Simulation summary

When the reaction HCOOH* → HCO* + OH* on Mo(110) is calculated with rev-vdW-DF2 (remark: this method missed its lab check), the activation energy from the adsorbed reactant is 0.25 eV and the transition-state energy relative to the gas-phase reactant is -1.44 eV.

We ran r2SCAN+rVV10//rev-vdW-DF2 on the reaction Ru(chd)(CO)2* → Ru(CO)2* + chd* on Ru(0001) (chd: 1,3-cyclohexadiene) (remark: the same calculation in rev-vdW-DF2 missed its lab check; DFT didn't follow the whole path; the saddle is mainly another motion than the bond's breaking) and found that its activation energy from the adsorbed reactant is 1.42 eV.